formula  symmetry  theory  remark  computed band gap [eV]
MnFeCo6  Pmmm  DFT-PBEsol  doubtful  0.0